Simulation summary

We ran vdW-DF3-opt2 on monoclinic Hg₂Sb₃Cl [C2/c] and found that its volume is 31.0 Å³ per atom.